| crystal | case | method | remark | result |
|---|---|---|---|---|
| free-standing (100) slab of polar orthorhombic (Pca21) HfO2 with 5 cation layers | polar axis along c, clean surfaces | HSE06 on r²SCAN+rVV10 geometries | not checked against measurements; the k-mesh can miss a band edge | electron affinity (from the bulk band edge, mean of both faces) 2.62 eV |
| vacuum-separated ZrO2 (101) slab containing 5 cation planes and constructed from the tetragonal structure (space group P42/nmc) | Miller indices referred to a 3.6 × 3.6 × 5.2 Å cell, 6 H2O adsorbed per 45 Å² surface cell on each side | r²SCAN+rVV10 | not checked against measurements; some molecules are loosely bound and turn easily; sensitive to the arrangement of H; the k-mesh can miss a band edge | electron affinity (from the bulk band edge, mean of both faces) 1.21 eV |
| isolated slab with 2 metal-atom layers built from bulk P21/c Hf0.5Zr0.5O2 in the (-111) orientation | hafnium and zirconium occupying alternate planes, 4 H2O added to each face of the 44 Å² cell | one-shot HSE06 on r²SCAN+rVV10 orbitals and geometries | not checked against measurements; some molecules are loosely bound and turn easily; sensitive to the arrangement of H; the k-mesh can miss a band edge | electron affinity (from the bulk band edge, mean of both faces) 0.73 eV |
| free-standing (001)-oriented anatase TiO2 film (I41/amd, 6 cation layers thick) | 2×2 slab, coverage of 3 H2O per 57 Å² on each face | one-shot HSE06 on r²SCAN+rVV10 orbitals and geometries | not checked against measurements; sensitive to the arrangement of H; one-shot gaps come out too wide in this compound; the k-mesh can miss a band edge | electron affinity (mean of both faces) 3.71 eV; computed band gap (counting any surface states) 4.09 eV |